DFT results

In the lab, unstrained NaNO2 (ferroelectric, Imm2) shows a highest zone-centre phonon of 1320 cm⁻¹ (298 K, A1 internal mode nu1, only TO modes listed).
Q: What does DFT-PBE give for ferroelectric sodium nitrite (uniaxial [010] strain of +1.6%, laterally clamped) (remark: without LO-TO splitting)?
A: The top zone-centre optical mode is 1287 1/cm.